DFT results

crystal, space group, functional, quasi-particle gap from single-shot GW [eV]
monoclinic CsBa3O(N3)2F3, C2/m, G₀W₀@r2SCAN, 5.19
monoclinic SrSeO3, P21/c, G₀W₀@r2SCAN, 7.18